First-principles data

formula, symmetry, system, theory, remark, result
KNaPdSe2, Cmc21, "Ag_Pd, substitution level 1/6", r²SCAN, -, lattice parameter a 3.805 Å; unit-cell parameter b 11.48 Å; lattice parameter c 11.61 Å; average distance from the dopant site to its 4 nearest neighbors 2.623 Å; volume change per atom 1.112 %
TaNb2WS8, P-6m2, "Se_S (site 3 of 4), substitution level 1/32", MACE-MPA-0 (machine-learned potential), doubtful: it includes the strain energy of another functional's geometry, substitutional energy 0.4 eV
β-ZrSi, Cmcm, "Pb substituting for Si, 1 in 12", HSE, -, density of states within about 0.4 eV of the Fermi energy 0.282 states/eV per atom
Co4Pd2Ni, R3m, "(11-20) slab, thickness t = 3.9 Å", GGA-PBEsol, -, work function 4.7 eV
Sc4PdCu2Ga, R-3m, -, GGA-PBEsol, -, average volume per atom 17 Å3/atom
Cd5SSeTe3, P1, "In_Cd (next to 1 S, 2 Se and 1 Te), substitution level 1/15", HSE, -, calculated largest energy gap near the Fermi level 0.821 eV; calculated energy gap between occupied and unoccupied states 0.000 eV
Al2O3, Pbcn, "Zr substituting for Al, 1 in 16", AM05, -, total magnetization of the cell 0.998 Bohr magnetons; maximum atom-resolved spin moment 0.674 Bohr magnetons
RbCo3O6, C2/m, "(010) slab, thickness t = 4.2 Å", GGA-PBEsol, -, net magnetic moment μ 0.6 Bohr magnetons per atom
zinc-blende SiGe, F-43m, "Se substituting for Ge, 1 in 27", MACE-MPA-0 (machine-learned potential), -, substitutional energy 0.6 eV
Eu2SeS3, Imm2, -, PET-OMat-S (machine-learned potential), -, ΔE_f -1.4 eV/atom
TaVCrC2, R3m, -, WC, -, density of states within about 0.2 eV of the Fermi energy 0.694 states/eV per atom
Hf3RhCo2Al3, P31m, "neutral V_Hf, pure-element reservoirs, 27-atom supercell", r2SCAN+rVV10, doubtful: it includes the strain energy of another functional's geometry, defect formation energy 3.9 eV
nadorite (PbSbO2Cl), -, -, HSE, -, ΔE_f -1.3 eV/atom
HfZrSnS6, R3, "sheet, 3 layers", optB88-vdW, -, valence band maximum below the vacuum level 6.9 eV
Ag8Al, I4/mmm, "(001) slab, thickness t = 4.1 Å", r2SCAN+SOC, -, work function 4.3 eV
Sr2PtIn6, P-3m1, "(0001) slab, thickness t = 12.6 Å", SCAN+rVV10, doubtful: it includes the strain energy of another functional's geometry, surface energy 0.9 J/m^2
1T-VS2, -, -, PBEsol+DMFT, -, largest persistent d-electron local moment in the paramagnet 0.448 Bohr magnetons; max. d-shell μ_inst 1.837 Bohr magnetons
V2PdAuS4, P-3m1, "Mn substituting for V, 1 in 8", r²SCAN, -, lattice parameter a 3.164 Å; lattice parameter c 15.00 Å; average distance from the dopant site to its 6 nearest neighbors 2.296 Å; volume change per atom -0.792 %
Hf2NbMn8Al, P3m1, -, PBEsol+DMFT, -, largest persistent d-electron local moment in the paramagnet 0.759 Bohr magnetons; max. d-shell μ_inst 2.156 Bohr magnetons
Ti2C, P-62m, -, MS-PBEl, -, average volume per atom 12 Å3/atom
K2NaRhH6, P-3m1, "Ca_K, substitution level 1/12", HSE, doubtful: it includes the strain energy of another functional's geometry, substitutional energy 0.3 eV
Ba3CaMg, Cmcm, "neutral Ca-on-Ba antisite (4-fold site), 30-atom cell, from the pure elements", r2SCAN+SOC, doubtful: it includes the strain energy of another functional's geometry, defect formation energy 0.0 eV
InPS2Se2, C2, -, DFT-LDA, doubtful, average electron effective mass 0.86 m0
Sr6IrRh, Amm2, "neutral V_Sr (site 2 of 4), supercell of 24 atoms", r²SCAN, -, average nearest-neighbor outward relaxation at the defect site 0.234 Å; largest displacement of a host atom 0.257 Å